Within r²SCAN, YAl2B2 (I4/mmm) is found to have a density of 4.15 g/cm³, an E_coh per atom of 5.04 eV per atom and a N(E_F) of 0.317 per eV per atom.
Within r²SCAN, HfSn2O4 (P21/c) is found to have a density of 6.65 g/cm³, an energy relative to competing phases of 52 meV per atom and an E_coh per atom of 5.84 eV per atom.
CaGeN (P4/nmm) was studied in r2SCAN+rVV10, where its density equals 4.47 g/cm³, its energy relative to competing phases equals 24 meV per atom, its E_coh per atom equals 4.53 eV per atom and its N(E_F) equals 0.17 per eV per atom.
Within r²SCAN, ScHfRu2 (Fm-3m) is found to have a density of 10.71 g/cm³, an energy relative to competing phases of -8 meV per atom and a N(E_F) of 0.43 per eV per atom.
Y2S (P4/nmm) was studied in r²SCAN, where its density equals 4.51 g/cm³ and its E_coh per atom equals 5.23 eV per atom.
Cs2KInCl6 (Fm-3m) was studied in rev-vdW-DF2, where its density equals 3.23 g/cm³ and its energy relative to competing phases equals 5 meV per atom.
PtZnGe (Pnma) was studied in r²SCAN, where its density equals 11.61 g/cm³, its E_coh per atom equals 4.02 eV per atom and its N(E_F) equals 0.239 per eV per atom.
Within r²SCAN, Ni6SnSe2 (I4mm) is found to have a density of 8.37 g/cm³, an energy relative to competing phases of 49 meV per atom, an E_coh per atom of 4.22 eV per atom and a N(E_F) of 0.52 per eV per atom.
Li12CaGe4 (Im-3) (ISPIN = 1) was studied in r²SCAN, where its density equals 1.67 g/cm³, its E_coh per atom equals 2.21 eV per atom and its N(E_F) equals 0.625 per eV per atom.
lithium tetrahydrogallate (LiGaH4) (P2/c) was studied in r2SCAN+rVV10, where its density equals 2.08 g/cm³, its energy relative to competing phases equals 44 meV per atom and its E_coh per atom equals 2.45 eV per atom.
Pb2SnF6 (Aem2) was studied in r2SCAN+rVV10, where its density equals 7.26 g/cm³, its energy relative to competing phases equals 6 meV per atom and its E_coh per atom equals 4.21 eV per atom.
Within r2SCAN+rVV10, NaAlTe2 (R-3m) is found to have a density of 4.74 g/cm³ and an E_coh per atom of 3.21 eV per atom.
Experiment gives K2NaAlAs2 (Ibam) a density of 2.85 g/cm³ (orthorhombic, X-ray density). Within r2SCAN+rVV10, K2NaAlAs2 (Ibam) is found to have a density of 2.89 g/cm³, an energy relative to competing phases of -64 meV per atom and an E_coh per atom of 2.87 eV per atom.
LiBi(CO3)2 (Pmn21) was studied in r²SCAN, where its density equals 4.97 g/cm³, its energy relative to competing phases equals 71 meV per atom and its E_coh per atom equals 5.15 eV per atom.
Within r2SCAN+rVV10, NaLaCdAs2 (Cmc21) is found to have a density of 5.78 g/cm³ and an E_coh per atom of 3.55 eV per atom.
Within r²SCAN, SrAu2Al2 (I4/mmm) is found to have a density of 8.29 g/cm³, an energy relative to competing phases of -18 meV per atom, an E_coh per atom of 3.87 eV per atom and a N(E_F) of 0.49 per eV per atom.
In the lab, LiIO3 (P63) shows a density of 4.502 g/cm³ (305 K). hexagonal lithium iodate was studied in r2SCAN+rVV10, where its density equals 4.67 g/cm³, its energy relative to competing phases equals -62 meV per atom and its E_coh per atom equals 3.38 eV per atom.
LuNiBC (P4/nmm) was studied in r²SCAN, where its density equals 9.38 g/cm³, its energy relative to competing phases equals -59 meV per atom, its E_coh per atom equals 6.34 eV per atom and its N(E_F) equals 0.16 per eV per atom.
Within r²SCAN, full-Heusler Fe2MnSi is found to have a density of 7.49 g/cm³, an energy relative to competing phases of 84 meV per atom, an E_coh per atom of 4.49 eV per atom and a N(E_F) of 0.58 per eV per atom.
Experimentally, LiBH4 (Pnma) has a density of 0.68 g/cm³. Within rev-vdW-DF2, lithium tetrahydridoborate (LiBH4) (P42/mnm) is found to have a density of 0.76 g/cm³ and an energy relative to competing phases of 5 meV per atom.
Within r2SCAN+rVV10, Na2LiRhSn4 (P4/mmm) is found to have a density of 6.17 g/cm³, an energy relative to competing phases of 44 meV per atom, an E_coh per atom of 3.27 eV per atom and a N(E_F) of 0.35 per eV per atom.
Rb2CaS2 (Ibam) was studied in r2SCAN+rVV10, where its density equals 2.69 g/cm³, its energy relative to competing phases equals 84 meV per atom and its E_coh per atom equals 3.65 eV per atom.
Within r²SCAN, Ti2Re (I4/mmm) is found to have a density of 9.73 g/cm³, an energy relative to competing phases of 15 meV per atom, an E_coh per atom of 5.96 eV per atom and a N(E_F) of 0.55 per eV per atom.
ordered Na0.5Li2.5Sb (R3m) was studied in r²SCAN, where its density equals 3.23 g/cm³, its energy relative to competing phases equals 76 meV per atom and its E_coh per atom equals 2.40 eV per atom.
PdTeS (Pca21) was studied in r²SCAN, where its density equals 5.94 g/cm³, its energy relative to competing phases equals 32 meV per atom and its E_coh per atom equals 3.42 eV per atom.
Within r²SCAN, ScReGe2 (Pbam) is found to have a density of 9.42 g/cm³, an energy relative to competing phases of -58 meV per atom, an E_coh per atom of 5.34 eV per atom and a N(E_F) of 0.28 per eV per atom.
Cd6Ti6O17(TeO3) (P1) was studied in r²SCAN, where its density equals 5.83 g/cm³, its energy relative to competing phases equals 43 meV per atom and its E_coh per atom equals 5.21 eV per atom.
Measurements on ZrSiSe (P4/nmm) find a density of 5.98 g/cm³ (tetragonal, X-ray density). Within r²SCAN, zirconium silicon selenide (ZrSiSe) (P4/nmm) is found to have a density of 5.80 g/cm³, an energy relative to competing phases of -87 meV per atom, an E_coh per atom of 5.50 eV per atom and a N(E_F) of 0.08 per eV per atom.
Cs2RbYF6 (Fm-3m) was studied in r²SCAN, where its density equals 4.09 g/cm³, its energy relative to competing phases equals 11 meV per atom and its E_coh per atom equals 4.72 eV per atom.
BSeS (Aea2) was studied in r²SCAN, where its density equals 3.76 g/cm³, its energy relative to competing phases equals 235 meV per atom and its E_coh per atom equals 3.99 eV per atom.
Nb4CoGe (I422) was studied in r²SCAN, where its density equals 8.54 g/cm³, its E_coh per atom equals 6.01 eV per atom and its N(E_F) equals 0.933 per eV per atom.
KF3 (I4/mcm) was studied in r2SCAN+rVV10, where its density equals 2.63 g/cm³, its energy relative to competing phases equals 14 meV per atom and its E_coh per atom equals 2.49 eV per atom.